(100) MnCoNi2 surface (space group #139), film thickness 3.5 Å by DFT-PBEsol → calculated E_gap 0.00 eV